DFT results

DFT-PBEsol predicts that orthorhombic Ba-Sr-Mg-Ca compound Ba₆Sr₂MgCa₃ (Imm2) has a Hill-averaged shear modulus GH of 5.95 GPa, a Young's modulus (Voigt–Reuss–Hill average) of 15.23 GPa, a highest Γ-point phonon frequency of the simulation cell of 127.4 cm⁻¹, an energy relative to the composition-weighted average of Ba₂SrCa and Ba₂MgCa in their F-43m forms of 13.21 meV atom⁻¹, a Poisson's ratio (Hill) of 0.280 and a longitudinal sound speed in the polycrystalline material of 2.432 km s⁻¹.

PET-OMat-S+D3(BJ) (machine-learned potential) gives Al4PAsSb2 (R3m) a Hill-averaged shear modulus GH of 32.03 GPa, a Young's modulus (Voigt–Reuss–Hill average) of 82.20 GPa, a C11 of 108.9 GPa, a C12 of 40.27 GPa, a C13 of 36.51 GPa and a C33 of 124.9 GPa.

DFT-PBEsol gives YSn3As4 (Pm-3m) a Hill-averaged shear modulus GH of 38.37 GPa, a Young's modulus (Voigt–Reuss–Hill average) of 98.28 GPa, a highest Γ-point phonon frequency of the simulation cell of 203.1 cm⁻¹, an energy relative to the composition-weighted average of SnAs and YAs in their Fm-3m forms of 72.14 meV atom⁻¹, a Poisson's ratio (Hill) of 0.281 and a longitudinal sound speed in the polycrystalline material of 4.400 km s⁻¹.

MACE-MPA-0 (machine-learned potential) predicts that monoclinic Na₂ScPS₄ (P2/m) has a Hill-averaged shear modulus GH of 31.83 GPa, a Young's modulus (Voigt–Reuss–Hill average) of 78.52 GPa, a Poisson's ratio (Hill) of 0.233, a longitudinal sound speed in the polycrystalline material of 5.920 km s⁻¹, an isotropic aggregate VS of 3.491 km s⁻¹ and a θD from elastic constants of 425.1 K.

MACE-MPA-0 (machine-learned potential) predicts that monoclinic TiNbGe₂Si₂ (C2) has a Hill-averaged shear modulus GH of 111.5 GPa, a Young's modulus (Voigt–Reuss–Hill average) of 275.3 GPa, a Poisson's ratio (Hill) of 0.234, a longitudinal sound speed in the polycrystalline material of 7.212 km s⁻¹, an isotropic aggregate VS of 4.249 km s⁻¹ and a θD from elastic constants of 564.3 K.

DFT-PBEsol gives monoclinic Cu₂CoCrO₄ (copper cobalt chromium oxide) (C2/m) a Hill-averaged shear modulus GH of 63.64 GPa, a Young's modulus (Voigt–Reuss–Hill average) of 171.3 GPa, a maximum atom-resolved spin moment of 2.346 Bohr magnetons, a Poisson's ratio (Hill) of 0.346, a longitudinal sound speed in the polycrystalline material of 6.574 km s⁻¹ and an isotropic aggregate VS of 3.190 km s⁻¹.

MACE-MPA-0 (machine-learned potential) gives monoclinic CdSbP (C2) a Hill-averaged shear modulus GH of 10.76 GPa, a Young's modulus (Voigt–Reuss–Hill average) of 28.84 GPa, a Poisson's ratio (Hill) of 0.340, a longitudinal sound speed in the polycrystalline material of 2.904 km s⁻¹, an isotropic aggregate VS of 1.431 km s⁻¹ and a θD from elastic constants of 157.7 K.

DFT-r2SCAN gives orthorhombic PbBr₂ (at 6 GPa) a Hill-averaged shear modulus GH of 16.56 GPa, a Young's modulus (Voigt–Reuss–Hill average) of 45.34 GPa, a Poisson's ratio (Hill) of 0.369, a longitudinal sound speed in the polycrystalline material of 3.243 km s⁻¹ and an isotropic aggregate VS of 1.478 km s⁻¹.

HSE12s gives AgNi2Cu3 (P6/mmm) a Hill-averaged shear modulus GH of 51.28 GPa, a Young's modulus (Voigt–Reuss–Hill average) of 133.9 GPa, a C11 of 182.0 GPa, a C12 of 90.26 GPa, a C13 of 64.31 GPa and a C33 of 231.1 GPa.

SevenNet-l3i5 (machine-learned potential) predicts that rhombohedral Mo-Co-Cu compound Mo₂Co₃Cu (R-3m) has a Hill-averaged shear modulus GH of 103.7 GPa, a Young's modulus (Voigt–Reuss–Hill average) of 272.3 GPa, a C11 of 424.6 GPa, a C12 of 175.9 GPa, a C13 of 169.9 GPa and a C33 of 321.2 GPa.

PET-OMat-S (machine-learned potential) predicts that hexagonal Rb-Zn-Bi compound RbZnBi (P-6m2) has a Hill-averaged shear modulus GH of 11.85 GPa, a Young's modulus (Voigt–Reuss–Hill average) of 29.14 GPa, a C11 of 52.46 GPa, a C12 of 14.07 GPa, a C13 of 3.79 GPa and a C33 of 26.09 GPa.

MACE-MPA-0 (machine-learned potential) gives orthorhombic Hf-Mn-In compound Hf₃Mn₂In (Cmmm) a Hill-averaged shear modulus GH of 48.57 GPa, a Young's modulus (Voigt–Reuss–Hill average) of 125.0 GPa, a Poisson's ratio (Hill) of 0.287, a longitudinal sound speed in the polycrystalline material of 3.720 km s⁻¹, an isotropic aggregate VS of 2.033 km s⁻¹ and a θD from elastic constants of 258.0 K.

PET-OMAD-S (machine-learned potential) gives triclinic TaP₂ (tantalum phosphide) (P-1) a Hill-averaged shear modulus GH of 101.2 GPa, a Young's modulus (Voigt–Reuss–Hill average) of 251.0 GPa, a highest Γ-point phonon frequency of the simulation cell of 420.8 cm⁻¹, a Poisson's ratio (Hill) of 0.240, a longitudinal sound speed in the polycrystalline material of 5.854 km s⁻¹ and an isotropic aggregate VS of 3.423 km s⁻¹.

PET-OMAD-S (machine-learned potential) gives orthorhombic Rb₃I₂Cl (Cmcm) a Hill-averaged shear modulus GH of 5.07 GPa, a Young's modulus (Voigt–Reuss–Hill average) of 13.20 GPa, a highest Γ-point phonon frequency of the simulation cell of 100.9 cm⁻¹, an energy relative to the composition-weighted average of RbI and RbCl in their P63/mmc forms of 17.78 meV atom⁻¹, a Poisson's ratio (Hill) of 0.302 and a longitudinal sound speed in the polycrystalline material of 2.275 km s⁻¹.

PET-OMAD-S (machine-learned potential) predicts that orthorhombic CdIn₂SiAs₂P₂ (Fmm2) has a Hill-averaged shear modulus GH of 30.53 GPa, a Young's modulus (Voigt–Reuss–Hill average) of 79.17 GPa, a highest Γ-point phonon frequency of the simulation cell of 439.8 cm⁻¹, an energy relative to the composition-weighted average of CdIn₂SiAs₄ and CdIn₂SiP₄ in their I-42m forms of 5.287 meV atom⁻¹, a Poisson's ratio (Hill) of 0.297 and a longitudinal sound speed in the polycrystalline material of 4.626 km s⁻¹.

DFT-PBEsol predicts that cubic SrCaAuAs (strontium calcium gold arsenide) (F-43m) has a Hill-averaged shear modulus GH of 28.88 GPa, a Young's modulus (Voigt–Reuss–Hill average) of 73.22 GPa, a C11 of 111.5 GPa, a C12 of 23.02 GPa and a C44 of 21.58 GPa.

SevenNet-l3i5 (machine-learned potential) predicts that hexagonal Y-Cu-Zn compound YCu₂Zn₃ (P6/mmm) has a Hill-averaged shear modulus GH of 34.25 GPa, a Young's modulus (Voigt–Reuss–Hill average) of 91.32 GPa, a C11 of 133.6 GPa, a C12 of 64.99 GPa, a C13 of 66.92 GPa and a C33 of 158.8 GPa.

PET-MAD-S 1.6 (machine-learned potential) gives cubic MgZr₃C (magnesium zirconium carbide) (Pm-3m) a Hill-averaged shear modulus GH of 77.66 GPa, a Young's modulus (Voigt–Reuss–Hill average) of 191.0 GPa, a C11 of 237.8 GPa, a C12 of 57.80 GPa, a C44 of 70.39 GPa and a Poisson's ratio (Hill) of 0.230.

SevenNet-l3i5 (machine-learned potential) predicts that cubic Ca-Li-Zr-In compound CaLiZrIn (F-43m) has a Hill-averaged shear modulus GH of 18.28 GPa, a Young's modulus (Voigt–Reuss–Hill average) of 48.40 GPa, a C11 of 56.58 GPa, a C12 of 40.52 GPa, a C44 of 31.38 GPa and a Poisson's ratio (Hill) of 0.324.

PET-OMat-S (machine-learned potential) predicts that trigonal K₂CoO₂F (P-3m1) has a Hill-averaged shear modulus GH of 46.07 GPa, a Young's modulus (Voigt–Reuss–Hill average) of 110.6 GPa, a C11 of 114.1 GPa, a C12 of 24.49 GPa, a C13 of 29.90 GPa and a C33 of 167.3 GPa.

EAM (force field) gives tetragonal Pt-Cu compound PtCu₄ (I4/m) a Hill-averaged shear modulus GH of 55.79 GPa, a Young's modulus (Voigt–Reuss–Hill average) of 149.4 GPa, a C11 of 218.7 GPa, a C12 of 115.5 GPa, a C13 of 134.2 GPa and a C33 of 185.6 GPa.

PET-OMat-S (machine-learned potential) predicts that tetragonal Li₃NbO₄ (lithium niobium oxide) (I-42m) has a Hill-averaged shear modulus GH of 33.72 GPa, a Young's modulus (Voigt–Reuss–Hill average) of 85.04 GPa, a C11 of 86.75 GPa, a C12 of 44.85 GPa, a C13 of 45.70 GPa and a C33 of 87.57 GPa.

MACE-MPA-0 (machine-learned potential) predicts that trigonal ordered InP₀.₇₅Sb₀.₂₅ (P3m1) has a Hill-averaged shear modulus GH of 21.87 GPa, a Young's modulus (Voigt–Reuss–Hill average) of 58.09 GPa, a C11 of 85.36 GPa, a C12 of 46.30 GPa, a C13 of 35.46 GPa and a C33 of 101.4 GPa.

SevenNet-0 (machine-learned potential) gives orthorhombic Mo-Cu-Al compound MoCuAl (Fmmm) (remark: doubtful: it relaxed to a cell whose proportions differ from the given one's by over 8%) a Hill-averaged shear modulus GH of 35.51 GPa, a Young's modulus (Voigt–Reuss–Hill average) of 98.18 GPa, a Poisson's ratio (Hill) of 0.382, a longitudinal sound speed in the polycrystalline material of 5.187 km s⁻¹, an isotropic aggregate VS of 2.263 km s⁻¹ and a θD from elastic constants of 309.3 K.

MACE-MPA-0 (machine-learned potential) gives tetragonal CdHg₂ZnTe₄ (cadmium mercury zinc telluride) (I-4) a Hill-averaged shear modulus GH of 14.70 GPa, a Young's modulus (Voigt–Reuss–Hill average) of 38.87 GPa, a C11 of 47.88 GPa, a C12 of 30.49 GPa, a C13 of 30.80 GPa and a C33 of 47.70 GPa.

MACE-MPA-0 (machine-learned potential) predicts that Mg7Se6Te (R3m) has a Hill-averaged shear modulus GH of 17.67 GPa, a Young's modulus (Voigt–Reuss–Hill average) of 47.20 GPa, a C11 of 75.65 GPa, a C12 of 35.10 GPa, a C13 of 31.34 GPa and a C33 of 83.07 GPa.

PET-MAD-S 1.6 (machine-learned potential) predicts that tetragonal Li₃InAl₂Te₆ (lithium indium aluminum telluride) (I-4) has a Hill-averaged shear modulus GH of 13.21 GPa, a Young's modulus (Voigt–Reuss–Hill average) of 34.11 GPa, a C11 of 37.57 GPa, a C12 of 19.16 GPa, a C13 of 23.03 GPa and a C33 of 40.34 GPa.

PET-OMat-S (machine-learned potential) predicts that cubic Ag-Cu compound AgCu₇ (Fm-3m) has a Hill-averaged shear modulus GH of 41.71 GPa, a Young's modulus (Voigt–Reuss–Hill average) of 113.3 GPa, a C11 of 161.4 GPa, a C12 of 119.2 GPa, a C44 of 65.64 GPa and a Poisson's ratio (Hill) of 0.358.

PET-OMAD-S (machine-learned potential) predicts that Mg2Ge4TeS2Se3 (Cm) has a Hill-averaged shear modulus GH of 23.90 GPa, a Young's modulus (Voigt–Reuss–Hill average) of 62.88 GPa, a highest Γ-point phonon frequency of the simulation cell of 271.6 cm⁻¹, a Poisson's ratio (Hill) of 0.315, a longitudinal sound speed in the polycrystalline material of 4.216 km s⁻¹ and an isotropic aggregate VS of 2.189 km s⁻¹.

DFT-r2SCAN gives tetragonal NbAs (niobium arsenide) (I4₁md) a Hill-averaged shear modulus GH of 96.82 GPa, a Young's modulus (Voigt–Reuss–Hill average) of 244.6 GPa, a C11 of 292.5 GPa, a C12 of 142.1 GPa, a C13 of 114.7 GPa and a C33 of 236.7 GPa.

DFT-PBEsol predicts that monoclinic Sr₂CaZr₃N₆ (strontium calcium zirconium nitride) (C2/m) has a Hill-averaged shear modulus GH of 119.6 GPa, a Young's modulus (Voigt–Reuss–Hill average) of 289.5 GPa, a highest Γ-point phonon frequency of the simulation cell of 594.5 cm⁻¹, an energy relative to the composition-weighted average of CaZrN₂ and SrZrN₂ in their R-3m forms of 12.91 meV atom⁻¹, a Poisson's ratio (Hill) of 0.210 and a longitudinal sound speed in the polycrystalline material of 7.547 km s⁻¹.

DFT-r2SCAN predicts that orthorhombic ScWO₄ (scandium tungsten oxide) (Cmmm) has a Hill-averaged shear modulus GH of 93.66 GPa, a Young's modulus (Voigt–Reuss–Hill average) of 246.2 GPa, a Poisson's ratio (Hill) of 0.314, a longitudinal sound speed in the polycrystalline material of 7.032 km s⁻¹, an isotropic aggregate VS of 3.658 km s⁻¹ and a θD from elastic constants of 538.7 K.